{"formula": "4H-SiC", "case": "complex formed by a phosphorus-on-carbon substitution and hydrogen in an interstitial position, 4H polytype, charge +1, spin 1/2, on the hexagonal site of C, about Cs symmetry, nucleus: P with 1 H at 1.72 Å and 4 Si at 2.15 to 2.18 Å, part of the defect, 1.72 Å from the atom with the most spin", "xc": "r2SCAN on HSE06 geometries", "remark": "this charge is never the stable one; the isotropic part lacks core polarization", "isotropic hfcc a(³¹P) [MHz]": 157, "dipolar ³¹P hyperfine coupling T (A∥ = A_iso + 2T) [MHz]": 18.8}
{"formula": "F loss from CFCl⁺ to give CCl⁺ in the gas phase", "xc": "ωB97M-V//ωB97X-D3(BJ)", "remark": "not checked against measurements", "0 K dissociation energy [eV]": 3.69}
{"formula": "Cl at the Σ9 (221)[1-10] symmetric tilt grain boundary in fcc Ir", "case": "one solute atom per 0.89 nm²", "xc": "r2SCAN", "remark": "not checked against measurements", "segregation energy to the free surface, referenced to a substitutional solute in bulk Ir, without solute migration to another surface site after cleavage (negative favours segregation) [eV]": -5.79}
{"formula": "gas-phase reaction Ge(OMe)4 → Ge(OMe)3 + OMe", "xc": "a collision-limit estimate on ωB97M-V//PBE0-D3(BJ)", "remark": "not checked against measurements", "log10(k∞,max/s⁻¹) at 200 °C": -21.4, "log10(k∞,max/s⁻¹) at 300 °C": -14.2, "log10(k∞,max/s⁻¹) at 400 °C": -9.2}
{"formula": "AlH3Cl adsorbed on RhAl(110) exposing both Al and Rh atoms", "xc": "r2SCAN+rVV10//rev-vdW-DF2", "remark": "the same calculation in rev-vdW-DF2 missed its lab check", "E_form (ref. Al(s), HCl(g), H2(g)) [eV]": -3.74}
{"formula": "aqueous conversion of [Cu(H2PO4)(H2O)3] (roughly tetrahedral, singlet, ligand bound by 1 phosphoryl O, protonated at phosphoryl O ×2) to [Cu(H2PO4)(H2O)2] (T-shaped, singlet, ligand bound by 1 phosphoryl O, protonated at phosphoryl O ×2)", "case": "balanced by liquid water; ligand, in any protonation state: phosphate", "xc": "LC-ωPBE-D3(BJ)/SMD//B3LYP-D4 with no outer waters", "remark": "not checked against measurements", "standard Gibbs energy change at 25 °C [kJ mol⁻¹]": -16.6}
{"formula": "the third transition state in the aqueous cleavage of the Si-O bond of SiF3-OSi(OH)3 (a cluster model of SiO2) by water (helped by NH4⁺)", "case": "3 further explicit waters, etchant at 1 mol/L, associative path; at this point: H transfer", "xc": "ωB97M-V/SMD//B3LYP-D4", "Wiberg bond index (WBI) for the Si-O bond to the departing group": 0.44, "partial charge on the central Si from IAO population analysis [e]": 2.03, "net atomic charge of the leaving O from IAO population analysis [e]": -0.90}
{"formula": "HfO2 on Si(001) with a nitrided SiO2 interfacial layer", "case": "O atom (bonded to 1 Si at 1.60 Å and 1 Hf at 1.95 Å with an angle of 130°; 0.8 Å into the amorphous SiO2 from the SiO2/HfO2 interface nearest the channel's lower face) in a stack", "xc": "HSE06 ΔSCF", "remark": "atoms' shifts narrowly missed their lab check; one small model of the interface", "O 1s core-level shift relative to the mean binding energy inside the amorphous SiO2 on the channel's top face [eV]": -0.84}
{"formula": "a-In–Ga–Zn–O with cation ratio In:Ga:Zn = 1:2:1", "case": "O atom (bonded to 2 Ga and 2 Zn; 3.77 Å from the defect) at interstitial H (charge +1; as a hydroxyl; nearest metals Ga at 2.5 Å, Ga at 2.5 Å, In at 2.6 Å, Ga at 2.9 Å and Ga at 3.3 Å)", "xc": "LAK on r2SCAN geometries", "remark": "such values missed their lab check; a learned potential made the glass", "¹⁷O quadrupolar coupling constant C_Q [MHz]": -2.54}
{"formula": "SiH3N(CH3)2 on Si-terminated NbSi2(10-12)", "xc": "rev-vdW-DF2", "remark": "this method missed its lab check; some starts fell apart, so it may be short-lived", "adsorbate binding energy (negative = attractive) [eV]": -1.71, "formation energy referenced to gas-phase CH4, NH3, SiH4 and H2 [eV]": -0.09}
{"formula": "OH* on Si-terminated IrSi(011) (axis setting b < a < c)", "case": "surface cell area 1.57 nm²", "xc": "rev-vdW-DF2", "remark": "not checked against measurements; the surface itself rearranges; at best metastable in rev-vdW-DF2; may be far too high, as forms that rebuild the surface were set aside; the thin slab's top layer has slid", "E_f per adsorbate at 15.9 nm⁻² (average, referenced to H2O(g) and H2(g)) [eV]": -0.46}
{"formula": "clean (0001) facet of Ru", "case": "HfCl4 adsorbed on a full inhibitor layer of hexafluoroacetylacetone (enol) (bound by Hhfac → C5HO2F6* + ½ H2; 2.5 per nm²), less one molecule per cell,, 1.57 nm² supercell", "xc": "transition-state theory on optB88-vdW//r2SCAN+rVV10", "remark": "not checked against measurements; with estimated vibrations", "Arrhenius activation energy for molecular desorption (250 °C) [eV]": 2.33, "lg(k_des/s⁻¹), molecular desorption, T = 150 °C": -10.2, "lg(k_des/s⁻¹), molecular desorption, T = 250 °C": -4.9, "lg(k_des/s⁻¹), molecular desorption, T = 350 °C": -1.3}
{"formula": "the gas-phase reaction SiF4(NH2Me) → SiF4 + MeNH2", "xc": "a collision-limit estimate on ωB97M-V//PBE0-D3(BJ)", "remark": "not checked against measurements", "log10(k∞,max/s⁻¹) at 200 °C": 12.3}
{"formula": "SiH2(NEt2)2 adsorbed on bare C54-TiSi2(001)", "case": "associative (non-dissociative) adsorption at 0.64 nm⁻²", "xc": "r2SCAN+rVV10", "remark": "partly dissociated, with a bond stretched by over 18%; the thin slab distorts; the surface is metastable, as it has a lower form", "shortest Si(ads)–Si(surf) bond [Å]": 2.40, "d_min(N_ads-Ti_surf) [Å]": 2.19, "largest Δr(Si–N) upon adsorption [Å]": 0.330, "largest Δr(C–N) upon adsorption [Å]": 0.033, "largest Δr(Si–H) upon adsorption [Å]": 0.029}
{"formula": "the reaction CH3N(CH3)CH2CHN(CH3)CH3* → CH3N(CH3)CHCHN(CH3)CH3* + H* on Co(0001)", "xc": "optB88-vdW//rev-vdW-DF2", "remark": "not checked against measurements", "ΔrE for separately adsorbed species [eV]": -0.18}
{"formula": "a shorted capacitor of wurtzite Zn0.67Mg0.33O (0001) between Al(111) electrodes", "case": "8 cation planes thick, ordered alloy with zigzag chains of the rarer cation, fcc Al strained to fit the film, single domain", "xc": "r2SCAN+rVV10", "remark": "not checked against measurements", "lowest eigenvalue of the in-plane strain tensor of the electrode matched to the film (tension positive) [%]": -0.5, "principal strain ε_max of the electrode constrained to the film lattice (negative if compressive) [%]": -0.4}